Calculated properties

According to PET-MAD-S 1.6 (machine-learned potential), 6H-SiC (initially P63mc, polymorph 2) has an E − E(R3m) of -0.36 meV/atom.